Computed values

Compound  Case  Theory  Absorptance of the freestanding film at 193 nm [%]
AuCuRb2Te2  (100) film, ca. 8 Å thick, in the ordered crystal's own setting, outermost Rb sites occupied by K  DFT-PBEsol  7.990